Calculated properties

Task: estimate the vdW-DF2 result for CuLa2PdZn4 (space group Amm2, No. 38).
Answer: volume 22.1 Å³/atom

Task: estimate the DFT (r2SCAN) result for In2SiZr (space group I4/mmm, No. 139).
Answer: volume 20.2 Å³/atom

Q: What does hybrid DFT (HSE06) give for MgSe3Te2Zn4 (space group R3m, No. 160)?
A: The volume is 26.2 Å³/atom.

Q: What does PET-MAD-S 1.6 (machine-learned potential) give for ordered Cd0.5Zn0.5O (space group P-4m2, No. 115)?
A: The volume is 13.8 Å³/atom.

Task: estimate the hybrid DFT (HSE06) result for AsBaBiOSr3 (space group I4mm, No. 107).
Answer: volume 31.0 Å³/atom

Task: estimate the DFT (PBEsol) result for Hf3N4W (space group Cmmm, No. 65).
Answer: volume 11.0 Å³/atom

Task: estimate the hybrid DFT (HSE06) result for Sc4S (space group R-3m) (at 2 GPa).
Answer: volume 22.1 Å³/atom

Task: estimate the r2SCAN+D3(BJ) result for BiSb3Se6 (space group Pmn21, No. 31).
Answer: volume 27.8 Å³/atom